According to WC, Mg$_2$ZnO$_3$ in P$\bar{3}$m1 (ε$_{biax}$ = -1% in the (11$\bar{2}$0) plane) has a mean electron effective mass of 0.31 electron masses.
At the PBE+D3(BJ) level, InPS2Te2 in C2 (-2% biaxial strain in the (001) plane) shows a mean electron effective mass of 0.39 electron masses.
At the PBEsol level, HfSiO4 in I-4m2 (remark: doubtful) shows a mean electron effective mass of 1.66 electron masses.
According to PBE, Ba$_3$AsPO$_8$ in R3m (uniaxially strained by +1.5% along [0001]) has a mean electron effective mass of 0.51 electron masses.
At the r2SCAN level, K$_2$La$_2$Si$_3$O$_{10}$ in I4/mmm shows a mean electron effective mass of 0.47 electron masses.
According to GLLB-SC, α-quartz-type CO$_2$ (P = 2.5 GPa) has a mean electron effective mass of 1.26 electron masses.
At the r2SCAN level, Y$_3$Si$_6$N$_{11}$ in P4bm (ε$_{biax}$ = +3% in the (001) plane) shows a mean electron effective mass of 1.27 electron masses.
According to PBE, LaInSeTe in R3m has a mean electron effective mass of 0.79 electron masses.